[MACE-MPA-0 (machine-learned potential)] Zr3Nb2Ga3 (P6_3/mcm), tin substitutional on gallium (Sn_Ga), 1 in 12: substitution energy = 0.25 eV
[rVV10] SnPtSe4 (P2/m), 2D form, 1 layer: formation energy = -0.23 eV/atom
[PBEsol] Al (aluminum) (Fm-3m), (111) surface plane, 11.7 Å film: density of states within about 0.2 eV of the Fermi level = 0.477 states/eV per atom
[PET-OMAD-S (machine-learned potential)] RhPbBi (Ima2): shear modulus (Hill average) = 27.12 GPa, Young's modulus (Hill average) = 74.08 GPa
[SevenNet-0 (machine-learned potential)] Ge5Si9 (C2), neutral Ge vacancy (site 2 of 3), 28-atom cell, Si-rich: formation energy = 2.41 eV
[PBE] Al4P3As (R3m): bulk modulus = 79 GPa
[LDA] Mn2FeSn(100) (Ama2), 6.3 Å film: magnetic moment = 1.75 μB/atom
[PET-MAD-S 1.6 (machine-learned potential)] SnGeSe4 (P-3m1), neutral antisite tin on the selenium sublattice (Sn_Se) (next to 3 Sn), 24-atom cell, from the pure elements (remark: doubtful: it includes the strain energy of another functional's geometry): formation energy = 0.80 eV
[PBEsol] TeSe(001) (P4/mmm), 9.4 Å film: surface energy = 0.20 J/m2
[PBE] MoCoNiCu (I-4m2): density of states within about 0.2 eV of the Fermi level = 0.819 states/eV per atom, mean Fermi velocity = 2.733 10⁵ m/s
[rVV10] In2SeS (R3m), 2D form, 1 layer (remark: doubtful): electron affinity = 4.75 eV
[LDA] SnGe (F-43m): density of states within about 0.4 eV of the Fermi level = 0.062 states/eV per atom